Simulation summary

Formula & Space group & Case & Theory & Remark & Result \\
\hline
calcium iron antimonide CaFeSb$_2$ & No. 129 & at a pressure of 3 GPa & PBEsol+DMFT & - & largest screened d-shell local moment in the paramagnetic phase 0.815 μB; maximum instantaneous local moment of a d shell 1.923 μB; ratio of the quasiparticle effective mass to the band mass 1.707 \\
manganese oxide Mn$_6$O & No. 162 & - & PBEsol+DMFT & - & largest screened d-shell local moment in the paramagnetic phase 0.617 μB; maximum instantaneous local moment of a d shell 2.172 μB; ratio of the quasiparticle effective mass to the band mass 1.825 \\
lanthanum iron oxide La$_3$FeO$_6$ & No. 36 & - & PBEsol+DMFT & - & largest screened d-shell local moment in the paramagnetic phase 4.646 μB; maximum instantaneous local moment of a d shell 4.680 μB \\
intermetallic Mn$_2$PbAl & No. 123 & - & PBEsol+DMFT & - & largest screened d-shell local moment in the paramagnetic phase 3.086 μB; maximum instantaneous local moment of a d shell 3.322 μB \\
MnFeS2 & P-4m2 & -1.5% biaxial strain in the (001) plane, other dimensions held & PBEsol+DMFT & not the ground state & largest screened d-shell local moment in the paramagnetic phase 1.737 μB; maximum instantaneous local moment of a d shell 2.580 μB; ratio of the quasiparticle effective mass to the band mass 3.065 \\
ruthenium silver phosphide RuAgP & No. 216 & - & PBEsol+DMFT & - & largest screened d-shell local moment in the paramagnetic phase 0.084 μB; maximum instantaneous local moment of a d shell 1.494 μB; ratio of the quasiparticle effective mass to the band mass 1.136 \\
intermetallic FeCo$_4$Cu$_3$ & No. 47 & +3% biaxial strain parallel to (100) & PBEsol+DMFT & - & largest screened d-shell local moment in the paramagnetic phase 2.267 μB; maximum instantaneous local moment of a d shell 2.594 μB \\
intermetallic TaCo$_2$ & No. 227 & at a pressure of 12 GPa & PBEsol+DMFT & - & largest screened d-shell local moment in the paramagnetic phase 0.213 μB; maximum instantaneous local moment of a d shell 1.461 μB; ratio of the quasiparticle effective mass to the band mass 1.336 \\
rubidium potassium copper fluoride RbKCu$_2$F$_6$ & No. 97 & at a pressure of 4 GPa & PBEsol+DMFT & - & largest screened d-shell local moment in the paramagnetic phase 0.956 μB; maximum instantaneous local moment of a d shell 0.978 μB \\
D019 Ti$_3$Sn & No. 194 & [0001] axis strained uniaxially by +0.75% & PBEsol+DMFT & - & largest screened d-shell local moment in the paramagnetic phase 0.262 μB; maximum instantaneous local moment of a d shell 1.692 μB; ratio of the quasiparticle effective mass to the band mass 1.297 \\
2H delafossite CuCrO$_2$ & - & -1.5% biaxial strain parallel to (0001) & PBEsol+DMFT & - & largest screened d-shell local moment in the paramagnetic phase 2.899 μB; maximum instantaneous local moment of a d shell 3.046 μB \\
MnCo2Fe8 & C2/m & - & PBEsol+DMFT & - & largest screened d-shell local moment in the paramagnetic phase 1.885 μB; maximum instantaneous local moment of a d shell 2.658 μB \\
zinc molybdenum oxide ZnMoO$_3$ & No. 148 & - & PBEsol+DMFT & - & largest screened d-shell local moment in the paramagnetic phase 0.480 μB; maximum instantaneous local moment of a d shell 1.724 μB; ratio of the quasiparticle effective mass to the band mass 1.404 \\
yttrium rhodium gallium silicide YRh$_2$GaSi & No. 129 & - & PBEsol+DMFT & - & largest screened d-shell local moment in the paramagnetic phase 0.023 μB; maximum instantaneous local moment of a d shell 1.172 μB; ratio of the quasiparticle effective mass to the band mass 1.037 \\
intermetallic CrCu$_3$ & No. 59 & lattice parameters set to CrRh$_3$ values & PBEsol+DMFT & - & largest screened d-shell local moment in the paramagnetic phase 4.147 μB; maximum instantaneous local moment of a d shell 4.257 μB \\
intermetallic MoCu$_3$ & No. 59 & - & PBEsol+DMFT & - & largest screened d-shell local moment in the paramagnetic phase 0.570 μB; maximum instantaneous local moment of a d shell 1.940 μB; ratio of the quasiparticle effective mass to the band mass 1.348 \\